formula, space group, functional, bulk modulus B_0 [GPa]
NaZn2, "P6/mmm, no. 191", PBEsol, 38